crystal  case  theory  remark  result
amorphous In-Ga-Zn oxide (In:Ga:Zn = 2:3:1)  O atom (neighbours Ga at 1.82 Å (which has 4 O), Ga at 1.84 Å (4 O), Zn at 2.09 Å (5 O)), defect-free, quenched sample 5, 1 eV broadening, energy scale calibrated to ZnO's measured peak  r2SCAN with a full core hole  not checked against measurements; a learned potential made the glass  O K-edge XAS peak cross-section (1st of 4 peaks) 1.18 Mb; maximum cross-section σ_max of O K-edge absorption peak 2 of 4 0.76 Mb; O K-edge XAS peak height (absolute cross section, 3rd of 4 peaks) 0.54 Mb; photoabsorption cross-section σ at O K-edge peak 4 of 4 0.45 Mb
monoclinic ZrO2  -  HSE  -  bond-stretching force constant k between Zr and its 6th closest O atom 1.0 eV/Å²; bond-stretching force constant k between Zr and its 7th closest O atom -0.5 eV/Å²
MoCl5* on Al-precovered Mo(110), 14.3 Al nm⁻²  lateral cell area: 1.12 nm²  RPBE//rev-vdW-DF2  the same calculation in rev-vdW-DF2 missed its lab check on clean surfaces; it may split as it lands  energy of adsorption (negative = exothermic) -2.58 eV
second intermediate in the aqueous cleavage of the Si-O bond of SiF3-OSn(OH)3 (a cluster model of a silicate of Sn) by HF2⁻  3 further explicit waters, etchant at 1 mol/L, associative path; at this point: adduct  B3LYP-D4/C-PCM  -  length of the Si–O bond to the leaving group 1.692 Å
N2 on EtCp-precovered Ir(111) (1.9 EtCp/nm²)  lateral cell area: 1.61 nm²  r2SCAN+rVV10//rev-vdW-DF2  the same calculation in rev-vdW-DF2 missed its lab check on clean surfaces  energy of adsorption (negative = exothermic) -0.65 eV
H* on Si-terminated tetragonal MoSi2(112) pre-covered with 2.4 (CH3)3CN nm⁻²  lateral cell area: 1.65 nm²  RPBE//rev-vdW-DF2  the same calculation in rev-vdW-DF2 missed its lab check on clean surfaces; the clean surface's cell may differ in width  change in adsorbate binding energy from the clean surface (positive = weakened, negative = strengthened) -0.02 eV
TiN(111) with a complete NH monolayer at the would-be N positions  surface N atom (bonded to 3 Ti, and to Si of the adsorbate; 0.2 Å above the adsorbate-free surface's top heavy atom) beside the adsorbed product of the step N-H* + SiCl4 → N-SiCl3* + HCl, surface concentration Γ = 1.08 nm⁻²  r2SCAN+rVV10  an idealized termination; the product may have lower forms  internuclear distance of the nitrogen-titanium bond 2.12 Å; interatomic distance of the N-Si bond (substrate to adsorbate) 1.66 Å
silver interstitial in amorphous Zr41Si11N48  initially placed in the largest voids and relaxed, averaged over sites  RPBE on r2SCAN geometries  the same calculation in r2SCAN missed its lab check; a learned potential made the glass; single hops understate the barrier to diffusion  lowest single-hop migration barrier 0.85 eV; E_sol(TS) of the lowest-barrier hop, ref. bulk Ag 2.10 eV